Calculated properties

| formula | system | functional | remark | result |
|---|---|---|---|---|
| amorphous In-Ga-O with In:Ga = 1:5 | O atom (bonded to 1 In and 2 Ga at 1.86 to 2.13 Å), defect-free, quenched sample 8 | r²SCAN | such values missed their lab check; a learned potential made the glass | ¹⁷O quadrupole coupling C_Q (eQV_zz/h) 3.81 MHz; quadrupolar asymmetry parameter ηQ 0.38 |
| β-Si3N4(0001) with 6.0 Cl and 6.0 NH per nm² | etch step (*N)SiCl3 + HCl(g) + H2O(g) → *NH + H2O(g) + SiCl4(g) (HCl breaking the last Si-N back bond, with H2O as the proton's relay; once the site has reacted with 2 HCl), 1.50 nm² cell | HSE06-D3(BJ)//r2SCAN+rVV10 with a CCSD(T) cluster correction | r2SCAN+rVV10 missed its lab check on barriers; includes the strain of a crowded layer | Ea (from the adsorbed state) 1.81 eV; transition-state energy relative to the separated reactants 1.25 eV; activation energy of the reverse reaction starting from the adsorbed products 2.97 eV; overall reaction barrier, taken as the greatest climb from any state to a later one on the energy profile including desorption 1.81 eV |
| clean α-Al2O3(1-102) surface | ordered monolayer of the carboxylic acid C9H18O2 (R-COOH → RCOO* + H*, R = octyl, H* on a surface anion), 2.74 molecules per nm², 2 per cell | BEEF-vdW on rev-vdW-DF2 geometries | not checked against measurements | SAM formation energy per molecule vs the unfunctionalized surface and gas-phase precursor (negative if exothermic) -3.04 eV |
| Al vacancy in the near-interface region of SiO2 on polar-face Al0.25Ga0.75N | 3.1 Å into the Al0.25Ga0.75N from interface 1, the metal face, (0001), of Al0.25Ga0.75N against SiO2, at a site bonded to 4 N, Fermi level at the VBM of Al0.25Ga0.75N, against fcc Al | HSE06 | one site in one model; the defect moves or rebonds away from this site; not converged with the cell's size; a hybrid's energy for a metal is a doubtful reference; not checked against measurements | formation energy (q = +3) 6.40 eV |